DFT-PBEsol gives beta-Si3N4 (uniaxial strain ∥ [0001]: +1%) a unit-cell parameter a of 7.613 angstrom, a lattice constant c of 2.940 angstrom, a ρ of 3.157 g/cm³, an average nearest-neighbor distance of 1.737 angstrom, a minimum first-shell coordination distance d_min of N of 1.734 angstrom and a longest N bond length in the first coordination shell of 1.748 angstrom. As measured, unstrained Si3N4 (β, P63/m) has a = 7.595, c = 2.902 Å (X-ray diffraction) and a density of 3.1 g/cm³ (ceramic, hot-pressed).